Simulation summary

- rutile TiO2 (P42/mnm), Tc on Ti's site, charge +2, spin 1/2, about C2 symmetry, nucleus: Ti with 6 O at 1.87 to 2.04 Å, 3.04 Å from the atom with the most spin, mean of 2 alike: PBEsol on HSE06 geometries (remark: hardly checked against measurements for such a metal) isotropic ⁴⁷Ti hyperfine coupling a -11.9 MHz, axial ⁴⁷Ti hyperfine coupling b (A∥ = a + 2b) -1.21 MHz